Calculated properties

SnO2 (P3221), (0001) surface, 10.4 Å film by HSE06@PBE → IP 8.70 eV [measured: SnO2 (P42/mnm): ionisation energy 7.9 eV]
Hf₃CN₂ (P2₁/m) by optB88-vdW (remark: doubtful: it includes the strain energy of another functional's geometry) → E_form -1.81 eV per atom
2H-AlAuO₂ by MACE-MPA-0 (machine-learned potential) → E_form -2.00 eV per atom
cubic La₂O₃ (Ia3̄), Ti atom occupying a La lattice site (site 2 of 2), 1 in every 16 substituted by DFT-PBE → net spin magnetic moment per cell 1 μB, largest local magnetic moment (spin contribution) 0.771 μB
TiHfO₄ (Cm), N atom occupying an O lattice site (next to 1 Hf and 2 Ti), 4.17% N doping by vdW-DF2 → net spin magnetic moment per cell 1 μB, largest local magnetic moment (spin contribution) 0.715 μB
AlOCl (Pmmn), sheet, 3 layers by DFT-r2SCAN → calculated min. direct gap 7.071 eV
L12 Ni3Mn (Pm-3m), Ga substituting for Mn, 1 in 8 by DFT-PBEsol → cell length a 3.508 Å, average distance from the impurity site to the 12 nearest atoms 2.489 Å, change in average atomic volume 0.312 %
(010) GaLiS₂ surface (Pna2₁), d_slab = 3.9 Å by PBE0@PBE → IP 7.71 eV
(010) SnSiO₄ surface (Cmmm), d_slab = 16.3 Å by HSE06@PBE → electron affinity χ 5.43 eV
SnZrSr₂O₆ (P4/mbm) by SevenNet-0 (machine-learned potential) → E_form -2.77 eV per atom
Ti2SiGe (P-6m2), (010) surface, 7.0 Å film by DFT-PBEsol → electronic DOS in a window of about ±0.2 eV centered on the Fermi energy 1.063 states/eV per atom
(010) Ba₆SiGeI₄ surface (Fdd2), d_slab = 3.6 Å by DFT-PBE → IP 2.59 eV